Computed values

- AuInK$_6$S$_4$ (R$\bar{3}$): GGA-PBEsol formation energy per atom -0.81 eV per atom
- ordered W$_{0.5}$Mo$_{0.5}$N (P3m1): GGA-PBE formation energy per atom -0.12 eV per atom